Simulation summary

Calculations on MgZn5O6 (P-3m1) (+0.5% uniaxial strain parallel to [0001]) with r2SCAN yield a lowest zone-center optical phonon frequency (negative if imaginary) of 67.36 cm-1, an average high-frequency dielectric constant of 4.400 and a mean long-wavelength refractive index of 2.098. With HSE06, we obtain for KHI2 (R-3m) (remark: without LO-TO splitting) a highest-frequency Γ mode without LO–TO splitting of 603 cm-1. Calculations on CoNiAg4 (P4/mmm) with r2SCAN+rVV10 yield a heat of formation of 0.28 eV per atom. Calculations on Ga3Al2AsSb4 (Imm2) (+0.75% uniaxial strain parallel to [010]) with PBEsol yield a lowest zone-center optical phonon frequency (negative if imaginary) of 44.67 cm-1. Calculations on ZnHfN2 (I-42d) with r2SCAN yield a heat of formation of -1.09 eV per atom. With LAK, we obtain for Mg3HfTi2Ir3Al3 (Imm2) (remark: doubtful: it includes the strain energy of another functional's geometry) a heat of formation of -0.77 eV per atom. Calculations on Pt2ZnGa2 (P-3m1) with MACE-MPA-0 (machine-learned potential) yield a B_0 of 132 GPa. With r2SCAN, we obtain for PbCl2F (I4/mmm) (remark: doubtful: the cell and its end members may not have kept one structure) an energy of mixing ΔE_mix (reference states: PbF3 and PbCl3, both in space group Fm-3m) of -11.28 meV atom⁻¹.